According to r²SCAN, O-deficient site (V_O) with added H close to the a-La₂O₃/a-SiO₂ interface (depth in a-La₂O₃ = 3.1 Å, relative to interface 1) (remark: one site in one model; the glass itself may hold the carrier; the same calculation in HSE06 missed its lab check) has a thermodynamic transition level ε(+1/0) relative to the valence band maximum of amorphous La₂O₃ of 3.36 eV.